the gas-phase EI fragmentation WF₅(NH₂) + e⁻ → [WF₄(NH₂)]⁺ + F + 2e⁻ was studied in B2GP-PLYP-D3(BJ)//ωB97X-D3(BJ) (remark: not checked against measurements), where its 0 K thermochemical threshold energy equals 12.85 eV.
the gas-phase ion-pair formation e⁻ + Se(SiMe3)Cl → Se(SiMe3)⁺ + Cl⁻ + e⁻ was studied in ωB97M-V//ωB97X-D3(BJ) (remark: not checked against measurements), where its 0 K thermochemical threshold energy equals 7.46 eV.
Within r²SCAN-D4//ωB97X-D3(BJ), the gas-phase dissociative ionization e⁻ + AlMe2(PH3) → AlMe(PH3)⁺ + CH3 + 2 e⁻ (remark: not checked against measurements) is found to have a 0 K thermochemical threshold energy of 8.73 eV.
Within B2GP-PLYP-D3(BJ)//ωB97X-D3(BJ), the gas-phase ion-pair formation e⁻ + IrI(CO)2 → Ir(CO)2⁺ + I⁻ + e⁻ (remark: not checked against measurements; a ground state's spin is unsure) is found to have a 0 K thermochemical threshold energy of 8.56 eV.
Within B2GP-PLYP-D3(BJ)//ωB97X-D3(BJ), gas-phase negative ion formation via e⁻ + HOI → OH + I⁻ (remark: not checked against measurements) is found to have a 0 K thermochemical threshold energy of -1.00 eV.
dissociative electron ionisation of an isolated CHF₂Cl molecule giving neutral CHFCl, F⁺ and 2 outgoing electrons was studied in B2GP-PLYP-D3(BJ)//ωB97X-D3(BJ) (remark: this method's mean absolute error is over its lab check's limit), where its 0 K thermochemical threshold energy equals 22.31 eV.
dissociative electron ionisation of an isolated SiClI molecule giving neutral SiI, Cl⁺ and 2 outgoing electrons was studied in ωB97M-V//ωB97X-D3(BJ) (remark: not checked against measurements), where its 0 K thermochemical threshold energy equals 17.38 eV.
dissociative electron ionisation of an isolated NI molecule (products: N, I⁺, 2 e⁻) was studied in PBE0-D3(BJ)//ωB97X-D3(BJ) (remark: not checked against measurements), where its 0 K thermochemical threshold energy equals 12.19 eV.
the gas-phase ion-pair formation e⁻ + Rh(iPr-amd)(CO)2 → Rh(CO)2⁻ + iPr-amd⁺ (rearranged) + e⁻ (iPr-amd: N,N'-diisopropylacetamidinato) was studied in ωB97M-V//ωB97X-D3(BJ) (remark: not checked against measurements), where its 0 K thermochemical threshold energy equals 7.64 eV.
dissociative electron ionisation of an isolated IrOCl₄ molecule giving neutral IrOCl₃, Cl⁺ and 2 outgoing electrons was studied in r²SCAN-D4//ωB97X-D3(BJ) (remark: not checked against measurements), where its 0 K thermochemical threshold energy equals 14.79 eV.
gas-phase negative ion formation via e⁻ + IrO₂(OH) → IrO(OH) + O⁻ was studied in r²SCAN-D4//ωB97X-D3(BJ) (remark: not checked against measurements), where its 0 K thermochemical threshold energy equals 3.51 eV.
Within ωB97M-V//ωB97X-D3(BJ), the formation of [SiF₃]⁻ together with rearranged [OCH₂CF₃]⁺ by electron impact on SiF₃(OCH₂CF₃)(g) (remark: not checked against measurements) is found to have a 0 K thermochemical threshold energy of 10.64 eV.